Compound; Space group; Theory; Result
In3Ni2La3; #189; r2SCAN; "La 5d PDOS at E_F (states/eV/La atom) 0.73; La 4f PDOS at E_F (states/eV/La atom) 0.11; Ni 3d PDOS at E_F (states/eV/Ni atom) 0.38; In 5s PDOS at E_F (states/eV/In atom) 0.036; In 5p PDOS at E_F (states/eV/In atom) 0.68"
HgAgTlF6; #102; r2SCAN; "Tl 6s PDOS at E_F (states/eV/Tl atom) 0.006; Tl 6p PDOS at E_F (states/eV/Tl atom) 0.002; Ag 4d PDOS at E_F (states/eV/Ag atom) 0.54; Hg 5d PDOS at E_F (states/eV/Hg atom) 0.004; F 2p PDOS at E_F (states/eV/F atom) 0.023"
CuPtYSi2; #129; r2SCAN; "Y 4d PDOS at E_F (states/eV/Y atom) 0.45; Pt 5d PDOS at E_F (states/eV/Pt atom) 0.16; Cu 3d PDOS at E_F (states/eV/Cu atom) 0.085; Si 3p PDOS at E_F (states/eV/Si atom) 0.27"
BaEuMgTe3; Cmcm; r2SCAN+rVV10; "Ba 5d PDOS at E_F (states/eV/Ba atom) 0.002; Eu 5d PDOS at E_F (states/eV/Eu atom) 0.001; Eu 4f PDOS at E_F (states/eV/Eu atom) 0.29; Te 5s PDOS at E_F (states/eV/Te atom) 0.00; Te 5p PDOS at E_F (states/eV/Te atom) 0.002"
AlAuPdMn; #216; r2SCAN; "Mn 3d PDOS at E_F (states/eV/Mn atom) 0.35; Pd 4d PDOS at E_F (states/eV/Pd atom) 0.22; Au 5d PDOS at E_F (states/eV/Au atom) 0.091; Al 3p PDOS at E_F (states/eV/Al atom) 0.41"
Ba2RhIn; Amm2; r2SCAN; "Ba 5d PDOS at E_F (states/eV/Ba atom) 0.41; Rh 4d PDOS at E_F (states/eV/Rh atom) 0.29; In 5s PDOS at E_F (states/eV/In atom) 0.018; In 5p PDOS at E_F (states/eV/In atom) 0.53"
AuCoZr3; #12; r2SCAN; "Zr 4d PDOS at E_F (states/eV/Zr atom) 1.08; Co 3d PDOS at E_F (states/eV/Co atom) 0.65; Au 5d PDOS at E_F (states/eV/Au atom) 0.13"
GaMg2Si; #38; r2SCAN; "Ga 4s PDOS at E_F (states/eV/Ga atom) 0.036; Ga 4p PDOS at E_F (states/eV/Ga atom) 0.25; Si 3p PDOS at E_F (states/eV/Si atom) 0.21"
Pb2BaSb2; #166; r2SCAN+rVV10; "Ba 5d PDOS at E_F (states/eV/Ba atom) 0.001; Pb 6s PDOS at E_F (states/eV/Pb atom) 0.003; Pb 6p PDOS at E_F (states/eV/Pb atom) 0.006; Sb 5s PDOS at E_F (states/eV/Sb atom) 0.001; Sb 5p PDOS at E_F (states/eV/Sb atom) 0.012"
SnIr2Y6; #71; r2SCAN; "Y 4d PDOS at E_F (states/eV/Y atom) 0.61; Ir 5d PDOS at E_F (states/eV/Ir atom) 0.16; Sn 5s PDOS at E_F (states/eV/Sn atom) 0.017; Sn 5p PDOS at E_F (states/eV/Sn atom) 0.10"
Nb3InBa4O12; #229; r2SCAN; "Ba 5d PDOS at E_F (states/eV/Ba atom) 0.039; In 5s PDOS at E_F (states/eV/In atom) 0.002; In 5p PDOS at E_F (states/eV/In atom) 0.010; Nb 4d PDOS at E_F (states/eV/Nb atom) 1.30; O 2p PDOS at E_F (states/eV/O atom) 0.088"
Ru5Ir; P-62m; r2SCAN; "Ru 4d PDOS at E_F (states/eV/Ru atom) 0.70; Ir 5d PDOS at E_F (states/eV/Ir atom) 0.56"